- ordered W0.5Mo0.5O3 (Pm): r2SCAN+D4 (remark: or more) maximum directional electron effective mass 50 mₑ, maximum eigenvalue of the hole effective-mass tensor 50 mₑ
- AgNO3·H2O (C2): r2SCAN+D4 (remark: or more) maximum directional electron effective mass 50 mₑ, maximum eigenvalue of the hole effective-mass tensor 50 mₑ
- TaSr2O3N (Immm): a calculation of effective masses (r2SCAN on HSE06's structure, without spin-orbit coupling) (remark: or more) maximum directional electron effective mass 50 mₑ
- CaSiI4 (P21/m): r2SCAN+rVV10 (remark: or more) maximum directional electron effective mass 50 mₑ
- lead(II) metavanadate (P-31m): DFT-r2SCAN (remark: or more) maximum directional electron effective mass 50 mₑ
- Si15N19 (C2/m): DFT-r2SCAN (remark: or more) maximum directional electron effective mass 50 mₑ, maximum eigenvalue of the hole effective-mass tensor 50 mₑ
- Bi6O4S5 (I4/mmm): r2SCAN+rVV10 (remark: or more) maximum directional electron effective mass 50 mₑ, maximum eigenvalue of the hole effective-mass tensor 50 mₑ
- Sn2CsIBr4 (I4/mcm): r2SCAN+rVV10 (remark: or more) maximum directional electron effective mass 50 mₑ
- ordered ZrNI0.5Br0.5 (Pmm2): r2SCAN+D4 (remark: or more) maximum directional electron effective mass 50 mₑ
- ferroelectric SBT: DFT-r2SCAN (remark: or more) maximum directional electron effective mass 50 mₑ
- InLaI4 (Amm2): r2SCAN+rVV10 (remark: or more) maximum directional electron effective mass 50 mₑ, maximum eigenvalue of the hole effective-mass tensor 50 mₑ
- SnBa4S5 (I4/mmm): a calculation of effective masses (r2SCAN on HSE06's structure, without spin-orbit coupling) (remark: or more) maximum directional electron effective mass 50 mₑ, maximum eigenvalue of the hole effective-mass tensor 50 mₑ
- Ta2SrLi2O7 (I4/mmm): DFT-r2SCAN (remark: or more) maximum directional electron effective mass 50 mₑ